DFT results

compound	space group	system	method	result
Al3Cu2Ni	P4/mmm, No. 123	on the lattice of AuCu2Al3	LAK	density of states within about 0.2 eV of the Fermi energy 0.279 states/eV per atom
Zr6CO2	P-31m, No. 162	on the lattice of Ti6CO2	r2SCAN	density of states within about 0.2 eV of the Fermi energy 0.764 states/eV per atom
Sn2CoLa6	P-62m, No. 189	-	PBEsol	density of states within about 0.2 eV of the Fermi energy 1.266 states/eV per atom; modulus of rigidity (Hill average) 17.54 GPa; VRH Young's modulus 47.14 GPa; stiffness matrix element C11 75.14 GPa; stiffness matrix element C12 40.40 GPa; stiffness matrix element C13 39.69 GPa
CrNb3C2N2	P3m1, No. 156	on the lattice of Nb3MoC2N2	MS-B86bl	density of states within about 0.2 eV of the Fermi energy 0.588 states/eV per atom